First-principles data

Crystal	Space group	Functional	Surface energy [J/m2]
Zr2Ru5Si3 (011)	Cmc21	r2SCAN meta-GGA	2.45